Calculated properties

With DFT (r2SCAN), we obtain for monoclinic FrO6PuSb (C2/m, #12) an electron mass (at 3° from c) of 1.1 m_e, an electron mass (along b) of 1.7 m_e and an electron mass (at 3° from the normal to the bc plane) of 2.0 m_e.
Calculations on tetragonal intermetallic CaYSc2 (P4mm, #99) with DFT (r2SCAN) yield an interband ε2 (3 eV) of 7.3 and an interband ε2 (5 eV) of 4.0.
Calculations on orthorhombic NiSiTe (Pca2_1, #29) with DFT (r2SCAN) yield a nearest neighbours (Ni–Si) of 2.35 Å and a nearest neighbours (Ni–Te) of 2.56 Å.
Calculations on hexagonal YV6Ge6 (yttrium vanadium germanide) (P6/mmm, #191) with DFT (r2SCAN) yield a mean Bader basin volume (Y) of 14.2 Å³, a mean Bader basin volume (V) of 11.5 Å³ and a mean Bader basin volume (Ge) of 19.4 Å³.
With r2SCAN+U, we obtain for monoclinic CaNi3O14P4 (P2_1/c, #14) an electrons per atom (filled shells, Ni 3d) of 8.2, a band centre from the valence band top (filled shells, Ni 3d) of -2.32 eV, an electrons per atom (filled shells, P 3p) of 1.1, a band centre from the valence band top (filled shells, P 3p) of -5.67 eV, an electrons per atom (filled shells, O 2p) of 5.1 and a band centre from the valence band top (filled shells, O 2p) of -3.31 eV.
With DFT (r2SCAN), we obtain for monoclinic InNbO4 an elastic constant (C11) of 269 GPa, an elastic constant (C12) of 151 GPa, an elastic constant (C13) of 154 GPa, an elastic constant (C22) of 249 GPa, an elastic constant (C23) of 113 GPa and an elastic constant (C33) of 295 GPa.
Calculations on Mg5Pt6Sb (Immm) with DFT (r2SCAN) yield a permittivity at 633 nm (ε1) of -4.4 and a permittivity at 633 nm (ε2) of 15.
With DFT (r2SCAN), we obtain for hexagonal Nb2Si (niobium silicide) (P-62m, #189) a reflectance (450 nm) of 49 %, a reflectance (550 nm) of 61 %, a reflectance (633 nm) of 57 % and a reflectance (650 nm) of 57 %.
With hybrid DFT (HSE06), we obtain for SrPb2MnBr8 (P2/m) a theoretical least direct gap of 3.87 eV and a theoretical band gap with spin-orbit coupling of 3.19 eV.
With DFT (r2SCAN), we obtain for tetragonal intermetallic NiPd4 (I4/mmm, #139) an electrons per atom (filled shells, Ni 3d) of 8.7, a band centre from the Fermi level (filled shells, Ni 3d) of -2.18 eV, an electrons per atom (filled shells, Pd 4d) of 9.3 and a band centre from the Fermi level (filled shells, Pd 4d) of -2.68 eV.
Calculations on rhombohedral intermetallic Sc2Pd3Sn2 (R3m, #160) with DFT (r2SCAN) yield a bulk modulus of 117 GPa.
With DFT (r2SCAN), we obtain for orthorhombic intermetallic LaNi2Sn (Pnma, #62) a field gradient Vzz (La) of 3.71 ×10²¹ V/m², a field gradient's asymmetry (La) of 0.64, a quadrupole coupling size (La) of 18.5 MHz, a highest NQR line (La) of 3.78 MHz, a field gradient Vzz (Ni) of 4.70 ×10²¹ V/m² and a field gradient's asymmetry (Ni) of 0.46.
With DFT (r2SCAN), we obtain for hexagonal BaLa4O13Si3 (P6_3, #173) a hole mass (in the ab plane) of 22 m_e and a hole mass (along c) of 1.1 m_e.
With DFT (r2SCAN), we obtain for orthorhombic intermetallic Ba2PtAu (Amm2, #38) a reflectance (450 nm) of 43 %, a reflectance (550 nm) of 40 %, a reflectance (633 nm) of 42 % and a reflectance (650 nm) of 42 %.
With DFT (r2SCAN), we obtain for YHfNi2Al4 (Amm2) a permittivity at 633 nm (ε1) of 0.19 and a permittivity at 633 nm (ε2) of 23.
Calculations on monoclinic Rb2Li2PbO4 (rubidium lithium lead oxide) (C2/m, #12) with r2SCAN shifted to the HSE06 gap yield a refractive index at 589 nm (nearly perpendicular to the ab plane) of 1.93, a refractive index at 589 nm (along b) of 2.00 and a refractive index at 589 nm (at 7° from a) of 2.04.
Calculations on Nb6VGa (Pm-3) with DFT (r2SCAN) yield a reflectance (450 nm) of 59 %, a reflectance (550 nm) of 64 %, a reflectance (633 nm) of 63 % and a reflectance (650 nm) of 64 %.
Calculations on monoclinic intermetallic Cu11Ga9 (C2/m, #12) with DFT (r2SCAN) yield a mean Bader basin volume (Cu) of 12.7 Å³ and a mean Bader basin volume (Ga) of 14.9 Å³.
Calculations on rhombohedral B6CoO12Ra2 (R-3, #148) with r2SCAN+U yield a field gradient Vzz (B) of 2.55 ×10²¹ V/m², a field gradient's asymmetry (B) of 0.67, a quadrupole coupling size (B) of 2.50 MHz and a highest NQR line (B) of 1.34 MHz.
Calculations on orthorhombic Mo2CrSi (molybdenum chromium silicide) (Ama2, #40) with DFT (r2SCAN) yield an electrons per atom (filled shells, Mo 4d) of 5.3, a band centre from the Fermi level (filled shells, Mo 4d) of -3.11 eV, an electrons per atom (filled shells, Cr 3d) of 5.2, a band centre from the Fermi level (filled shells, Cr 3d) of -2.38 eV, an electrons per atom (filled shells, Si 3p) of 2.9 and a band centre from the Fermi level (filled shells, Si 3p) of -4.38 eV.
Calculations on orthorhombic intermetallic Y4Ni3Pd (Pmm2, #25) with DFT (r2SCAN) yield a states at the Fermi level of 0.69 per eV per atom.
Calculations on orthorhombic H6N2NiO6V2 (Pnma, #62) with r2SCAN+U yield a volume of 10.9 Å³ per atom.
Calculations on bromosodalite (Al3BrNa4O12Si3) with DFT (r2SCAN) yield a mean Bader charge (Na) of 0.89 e, a mean Bader charge (Al) of 2.58 e, a mean Bader charge (Si) of 3.34 e, a mean Bader charge (O) of -1.70 e and a mean Bader charge (Br) of -0.86 e.
With hybrid DFT (HSE06), we obtain for rhombohedral Li2PbMnF6 (lithium lead manganese fluoride) (R3, #146) a theoretical least direct gap of 5.37 eV and a theoretical band gap with spin-orbit coupling of 4.97 eV.